Calculations on the (221) surface of Mn3Ni5 (Cmmm) with r2SCAN yield a workfunction of 4.70 eV.
Calculations on monoclinic Hf2Nb2C3 (C2/m, #12) with r2SCAN yield an intraband plasma energy at the r2SCAN level of 3.80 eV, a r2SCAN square-wire resistivity ρ (w = 8 nm, T = 300 K) of 30.2 μΩ cm, a phonon-limited resistivity at 77 K from the Ziman formula (r2SCAN) of 2.09 μΩ cm, a Drude momentum relaxation time at T = 300 K calculated with r²SCAN of 16.3 fs, a temperature coefficient of the phonon-limited resistivity at 300 K in r2SCAN of 0.448 % per K and a ρ_max/ρ_min over crystal directions of 2.08.